First-principles data

Task: estimate the PBEsol result for Ba2SeS2 (space group C2/m).
Answer: mass density 4.645 g/cc, mean NN distance 2.780 Å, lattice constant a 7.999 Å, b 5.960 Å, c-axis length 6.364 Å and conventional-cell β 100.2 °

Task: estimate the HSE06 result for c-Zr3N4 (space group I-43d) (-2% (001) biaxial strain).
Answer: mass density 7.360 g/cc, mean NN distance 2.190 Å, minimum distance from N to its nearest neighbors 2.185 Å, longest N–X distance (X = first-shell neighbor) 2.638 Å and ε⊥ (normal to the (001) plane) 1.287 %
When unstrained Zr3N4 (cubic (c-Zr3N4), I-43d) is measured, the density is 7.15 g/cm³.